First-principles data

Compound, Symmetry, Method, Result
Mg₃Ga₄Al₂Te₁₂, No. 5, r2SCAN, bulk modulus 30 GPa
Co₂Ir₃, No. 12, r2SCAN, magnetic moment 0.76 μB per atom
LiCaLaWO₆ (001) surface, No. 4, r2SCAN, ionization energy 5.40 eV
Ag₂BiBrClF₃, No. 2, an optimally tuned hybrid (PBE-based), tuned share of exact exchange at short range 43.2 %; spread of the Wannier function that it's tuned on 1.83 Å²
SrY8Si9, Cmcm, LDA, volume 21.1 Å³ per atom
In₂SbSe₂ (0001) surface, No. 166, r2SCAN+rVV10, surface energy 0.13 J/m²
ScHfSi, P4/nmm, r2SCAN, shear modulus 54 GPa; Young's modulus 138 GPa
Re₇CN₂, No. 194, r2SCAN, shear modulus 234 GPa; Young's modulus 592 GPa